Calculated properties

| Compound | System | Method | Remark | (0/-1) charge transition level above the VBM of 4H-SiC [eV] |
|---|---|---|---|---|
| C on Si's site near the interface of SiO2 on 4H-SiC(11-20) | 0.6 Å into the amorphous SiO2 from interface 2, at a site bonded to 1 C + 3 O | TASK | one site in one model; involves a charge that breaks a bond of the interface's own; the same calculation in HSE06 missed its lab check | 1.76 |